DFT results

crystal	case	method	remark	ΔE vs. bulk rutile (P42/mnm) [meV per cation]	E_bulk(parent crystal) − E_bulk(rutile, P42/mnm) [meV per cation]
a free-standing (110) film of 18 cation layers cut from anatase (I41/amd) TiO2	bare	PBEsol on r2SCAN+rVV10 geometries	not checked against measurements; these methods wrongly put other TiO2 phases below rutile	147.6	-63.4